{"formula": "amorphous In-Ga-Zn oxide (In:Ga:Zn = 2:1:1)", "case": "H atom (neighbours In at 1.87 Å (which has 4 O), In at 2.10 Å (4 O); nearest O at 2.67 and 2.73 Å) at an O vacancy holding one H (charge +1; as H on metal; the missing O was bonded to 2 In and 1 Ga; nearest metals In at 2.1 Å, In at 2.4 Å, Zn at 2.6 Å, Ga at 2.7 Å and Zn at 3.1 Å)", "xc": "LAK on r2SCAN geometries", "remark": "such values missed their lab check, which had only other elements; a learned potential made the glass", "quadrupolar coupling C_Q(²H) [MHz]": 0.040, "EFG tensor asymmetry": 0.42}
{"formula": "zinc-blende GaAs", "sg": "F-43m", "case": "C on As's site next to a vacancy of As, in its lowest form at each charge", "xc": "DD-r2SCAN", "remark": "the pair may not be bound", "charge-state transition level (2−/0) referenced to the VBM [eV]": 1.09, "pressure derivative of the (0/-2) level position above the valence-band maximum [meV/GPa]": -42, "d(E_C − E_T)/dp, 0/-2 level [meV/GPa]": 156}
{"formula": "atomic chlorine on the silicon-terminated (112) face of tetragonal MoSi₂ precovered with nitrogen at 9.7 atoms/nm²", "case": "1.24 nm² of surface per periodic cell", "xc": "rev-vdW-DF2", "remark": "the surface itself rearranges; the layer has a lower arrangement that the search missed; may include a further rebuilding of the surface", "shortest Cl–Si bond length between adsorbate and surface [angstrom]": 2.06}
{"formula": "rhodium (Rh)", "sg": "#225", "case": "under (110)[001] shear, all other stress components relaxed", "xc": "PBEsol", "remark": "not checked against measurements; in r2SCAN an instability sets in before the peak", "engineering shear strain γ_m corresponding to the stress maximum [%]": 28}
{"formula": "(-111)-oriented monoclinic ZrO₂ after surface hydroxylation (4.5 × 10¹⁴ OH/cm² in bridging sites)", "case": "surface Zr atom (bonded to 6 O, and to Cl of the adsorbate; 1.6 Å below the adsorbate-free surface's top heavy atom; one of 2 alike) beside reacted SiHCl3 (split into Cl2HSi (on O and Zr) and Cl (on Zr)), 0.75 nm⁻² coverage", "xc": "PBEsol ΔSCF on r2SCAN+rVV10 geometries", "remark": "its lab check passed, but had no case like this; other products may be lower; less sure for a transition metal in a compound", "ΔBE(Zr 3d5/2) vs. the substrate peak [eV]": 0.15}
{"formula": "RhCl(CO) + HI → RhHClI(CO) (gas phase, oxidative addition)", "xc": "transition-state theory with Eckart tunneling on PW6B95-D3(BJ)//ωB97X-D3(BJ)", "remark": "the same calculation in ωB97M-V missed its lab check on rates; needs a change of spin, so may be far slower; overstated, as the saddle lies below the reactants; may be far slower at low pressure", "log₁₀ k_∞ at 100 °C (singlet PES, k_∞ in cm³ molec⁻¹ s⁻¹)": -9.6, "log₁₀ k_∞ at 200 °C (singlet PES, k_∞ in cm³ molec⁻¹ s⁻¹)": -9.5, "log₁₀ k_∞ at 300 °C (singlet PES, k_∞ in cm³ molec⁻¹ s⁻¹)": -9.5, "log₁₀ k_∞ at 400 °C (singlet PES, k_∞ in cm³ molec⁻¹ s⁻¹)": -9.6}
{"formula": "clean β-Si₃N₄(0001) slab", "case": "band of the antisymmetric deformation of CH3 bonded to N (the lower in wavenumber of 2 such; one mode per cell) at the reacting site after the step Hf(NEtMe)4 → Hf(NEtMe)3* + NEtMe*, cell covering 1.5 square nanometres", "xc": "PBEsol", "remark": "not checked against measurements; the product may have lower forms", "per-cell infrared absorption intensity for light polarized normal to the surface [km/mol]": 2.3}
{"formula": "surface reaction NH₃* + O* ⟶ NH₂* + OH* on the Mo(321) slab", "xc": "rev-vdW-DF2", "remark": "not checked against measurements", "ΔE of reaction with adsorbates at infinite separation [eV]": -0.52}
{"formula": "wurtzite gallium nitride", "case": "interstitial Co atom, charge +2, spin 3/2, about C3v symmetry, nucleus: Ga with 4 N at 1.93 to 2.00 Å, 4.03 Å from the atom with the most spin, mean of 3 alike", "xc": "PBEsol on HSE06 geometries", "remark": "the isotropic part lacks core polarization", "isotropic hyperfine parameter a(⁶⁹Ga) [MHz]": 30.2, "⁶⁹Ga anisotropic hyperfine parameter b (A∥ = a + 2b) [MHz]": 3.16}
{"formula": "an isolated pair of neutral Xe and Hf atoms", "case": "lowest electronic state found, head-on collision, by centre-of-mass energy", "xc": "scalar-relativistic ωB97M-V", "remark": "not checked against measurements; lacks spin-orbit coupling, which matters here", "closest-approach distance at 1 eV [angstrom]": 2.605, "closest-approach distance at 3 eV [angstrom]": 2.290, "closest-approach distance at 10 eV [angstrom]": 1.947, "closest-approach distance at 30 eV [angstrom]": 1.628, "closest-approach distance at 100 eV [angstrom]": 1.292}
{"formula": "first transition state encountered when HF and H₃O⁺ jointly cleave the Si-O bond of SiF₃-OSiF₃ (a cluster representing SiO₂) in aqueous solution", "case": "3 further explicit waters, etchant at 1 mol/L, its parts already together, associative path; at this point: Si-F forms and H transfer", "xc": "ωB97M-V/SMD//B3LYP-D4", "Si–O(leaving group) Wiberg bond index": 0.70, "IAO charge on the central Si atom [e]": 2.12, "IAO-derived partial atomic charge on the O being displaced [e]": -1.02, "Wiberg bond index of the forming Si–F bond": 0.16}
{"formula": "F⁻-mediated splitting of TiF₃-OTi(OH)₃ (TiO₂ model cluster) at its Ti–O bond under aqueous conditions", "case": "3 added explicit waters, c(etchant) = 1 mol/L, via initial addition of the new group to the metal", "xc": "LC-ωPBE-D3(BJ)/SMD//B3LYP-D4", "remark": "this method missed its lab check; the change with temperature is unreliable; the metal has fewer neighbors than in many solids, so may react far more easily than its film; the metal may hold too few waters; ωB97M-V's barriers on metals are below measured ones; forms with a further bridge, which can be much lower, were left out", "common logarithm of the transition-state theory (TST) rate per bond per second in 1 molar etchant at 80 °C": 6.1}
{"formula": "MeCHO adsorbed on Si0.5Ge0.5(100)-(2×1), with one H on each dimer atom", "case": "coverage 0.82 per nm², reacted: C2H5O (with H from the surface, on Si)", "xc": "rev-vdW-DF2//r2SCAN+rVV10", "remark": "not checked against measurements; one random arrangement of the alloy; other products may be lower", "E_ads for reactive adsorption from the gas phase (negative if exothermic) [eV]": -1.71}
{"formula": "titanium disilicide (TiSi₂)", "sg": "#70", "case": "Hf substitutional on Si, a shortest, b intermediate, c longest", "xc": "r²SCAN", "relaxation volume V_rel calculated with a supercell of 192 lattice sites [Å^3]": 11.9, "d_min(defect–Si) [angstrom]": 2.67, "net atomic charge of the Hf defect atom from Bader analysis [e]": 0.99}
{"formula": "amorphous Al₂O₃ with 7.2×10¹⁴ OH/cm²", "case": "reaction O-[C4H12NSi]* + Hf(NMe2)4 → O-Hf(NMe2)3* + [C4H12NSi]NMe2 (Hf(NMe2)4 = tetrakis(dimethylamido)hafnium) at a full inhibitor layer of bis(dimethylamino)dimethylsilane (bound by SiMe2(NMe2)2 + H* → SiC4H12N* + C2H7N; 1.8 per nm²), 1.11 nm² surface unit cell, gas-phase pressure of 10 Pa", "xc": "transition-state theory on rev-vdW-DF2//r2SCAN+rVV10", "remark": "not checked against measurements; from a constrained structure, not a true saddle; one patch of a glass that a learned potential made; the slab has a lower form; with estimated vibrations", "log10 of the first-order rate constant for reaction of the adsorbed species, in s⁻¹, at 250 °C": -13.7}
{"formula": "CHCCHC_ads on iridium (111)", "xc": "rev-vdW-DF2", "remark": "this method missed its lab check", "formation energy relative to CH₄(g) and H₂(g) [eV]": 4.25}
{"formula": "ZrN", "sg": "Fm-3m", "case": "randomly placed N vacancies, 12.0 per 100 lattice sites, or 24% of the N sites", "xc": "r2SCAN on PBEsol geometries", "approximate relative contribution of zirconium to the PDOS at E_F [%]": 88, "approximate relative contribution of nitrogen to the PDOS at E_F [%]": 12}
{"formula": "CuHF⁺(g) dissociating from its rearranged geometry to CuF(g) and H⁺(g)", "xc": "ωB97M-V//ωB97X-D3(BJ)", "remark": "not checked against measurements", "energy change on dissociation at 0 K [eV]": 8.24}
{"formula": "adsorbate-free Ru(0001)", "case": "surface Ru atom (bonded to 9 Ru, and to N of the adsorbate; 0.1 Å above the adsorbate-free surface's top heavy atom) beside reacted SiH2(NHtBu)2 (split into C8H21N2Si (on Ru) and H (on Ru)), 0.63 nm⁻² coverage", "xc": "PBEsol ΔSCF on r2SCAN+rVV10 geometries", "remark": "its lab check passed, but had no case like this; other products may be lower", "E_B(Ru 3d5/2) (E_F = 0, calibrated to one experimental line) [eV]": 279.83, "ΔBE(Ru 3d5/2) vs. the substrate peak [eV]": -0.16}
{"formula": "silicon-doped HfO₂ in the polar Pca2_1 phase, Si on 6.25% of cation sites", "case": "in-plane cell vectors of the polar phase's (001) plane scaled by -2% biaxial strain, own orientation of lowest energy, one special quasi-random Hf₃₀Si₂O₆₄ cell", "xc": "LDA", "remark": "not checked against measurements", "shortest pseudocubic lattice parameter [angstrom]": 4.849, "length of the middle pseudocubic axis [angstrom]": 5.043, "largest of the three pseudocubic cell lengths [angstrom]": 5.103}
{"formula": "α-quartz SiO₂(0001) with a geminal silanol density of 9.7 nm⁻²", "case": "surface O atom (bonded to H, and to C of the adsorbate; accepting an H bond from O, donating an H bond to O; 0.7 Å above the adsorbate-free surface's top heavy atom) beside reacted CF2 (turned into CHF2O (with OH from the slab, on Si)), 0.70 nm⁻² coverage", "xc": "r2SCAN ΔSCF on r2SCAN+rVV10 geometries", "remark": "its lab check passed, but had no case like this; other products may be lower", "O 1s XPS binding energy referred to the vacuum level of the surface before adsorption and calibrated to a single measured peak [eV]": 539.08, "ΔBE(O 1s) vs. the substrate peak [eV]": 1.08, "initial-state component of the O 1s binding energy shift with respect to the substrate line [eV]": 0.60, "O 1s XPS shift due to final-state effects, measured from the substrate's own peak [eV]": 0.48}
{"formula": "interstitial F at the coincidence interface of Al-terminated θ-CuAl2(001) with TiN(001)", "case": "most stable site, one solute atom per 0.72 nm², matched at 1:4 surface cells, rotated by 0°, TiN strained by 0.3% and 0.3%", "xc": "r²SCAN", "remark": "an idealized interface, with no sites tried inside the TiN", "nearest Al neighbour distance from the F solute [angstrom]": 1.85, "nearest Ti neighbour distance from the F solute [angstrom]": 2.02, "F solute charge from Bader analysis [e]": -0.95, "fluorine solute atomic volume from Voronoi analysis [Å^3]": 13.4}
{"formula": "wurtzite polymorph of Zn₀.₆₇Mg₀.₃₃O missing 4.17% of its lattice oxygen with the resulting vacancies uncompensated", "case": "0 GPa, Zn₃₂Mg₁₆O₄₆ quasirandom supercell, single configuration", "xc": "PBEsol", "remark": "not checked against measurements", "basal-plane static dielectric constant at fixed strain": 8.54, "ε_∥(0) for E ∥ c at fixed strain": 9.61}
{"formula": "bare RuAl(110)", "xc": "rev-vdW-DF2", "work function Φ [eV]": 4.91}